DFT results

CuY2O4 (space group Cmce) / DFT-r2SCAN / electron effective mass mn* (density of states): 3.8 m_0 / effective conduction band density of states (300 K): 1.8e+20 per cm³ / energy offset of the next same-spin conduction band: 4.10 eV / effective mass (holes): 0.72 m_0 / density-of-states mass md* for holes: 2.9 m_0 / effective density of states in the valence band at 300 K: 1.2e+20 per cm³
MoKO2F3 (space group Imma) / DFT-r2SCAN / electron effective mass mn* (density of states): 7.0 m_0 / effective conduction band density of states (300 K): 4.6e+20 per cm³ / E_CB2 − E_CB1: 0.06 eV / effective mass (holes): 4.6 m_0 / density-of-states mass md* for holes: 11 m_0 / effective density of states in the valence band at 300 K: 9.4e+20 per cm³
C12H7F4I2NO (space group P-1) / r²SCAN+rVV10 / electron effective mass mn* (density of states): 3.2 m_0 / effective conduction band density of states (300 K): 1.5e+20 per cm³ / E_CB2 − E_CB1: 0.15 eV / effective mass (holes): 13 m_0 / density-of-states mass md* for holes: 13 m_0 / effective density of states in the valence band at 300 K: 1.1e+21 per cm³
BeZnSe2 (space group Pmc21) / DFT-r2SCAN / electron effective mass mn* (density of states): 0.30 m_0 / effective conduction band density of states (300 K): 4.2e+18 per cm³ / E_CB2 − E_CB1: 0.23 eV / effective mass (holes): 0.63 m_0 / density-of-states mass md* for holes: 0.83 m_0 / effective density of states in the valence band at 300 K: 1.9e+19 per cm³